Simulation summary

Formula & Symmetry & Functional & Result \\
\hline
F$_3$NaZn & No. 62 & PBE & computed smallest direct gap 3.752 eV \\
ordered Si$_{0.3}$Ge$_{0.7}$ & No. 160 & PBEsol & computed band gap 0.43 eV \\